At the r2SCAN level, rutile titania (space group P42/mnm) shows a density of states effective mass for electrons of 2.4 m0, a conduction band effective density of states Nc at 300 K of 9.2e+19 cm^-3, an energy separation between the two lowest conduction bands of 0.00 eV, an effective mass (holes) of 2.1 m0, a hole density-of-states effective mass of 2.4 m0 and a valence band effective density of states Nv at 300 K of 9.1e+19 cm^-3. Experiment gives TiO2 (anatase, I41/amd) a hole mass of 0.8 m_e. According to r2SCAN+rVV10, La2RhSe (space group Cmcm) has a density of states at the Fermi level of 0.77 per eV per atom. At the r2SCAN level, SrLuCuSe3 (space group Cmcm) shows a modulus of rigidity (G) of 20.4 GPa, a Young's modulus of 54.3 GPa, a Poisson ratio of 0.33, a volumetric mass density of 6.56 g/cc, a bulk modulus under hydrostatic loading of 53.7 GPa and a Ranganathan–Ostoja-Starzewski anisotropy index of 9.6. At the r2SCAN+rVV10 level, Y5Bi3S (space group P63/mcm) shows an orbital-resolved DOS at EF for Y 4d (eV⁻¹ per Y atom) of 0.86, an orbital-resolved DOS at EF for Bi 6s (eV⁻¹ per Bi atom) of 0.007, an orbital-resolved DOS at EF for Bi 6p (eV⁻¹ per Bi atom) of 0.084 and an orbital-resolved DOS at EF for S 3p (eV⁻¹ per S atom) of 0.040.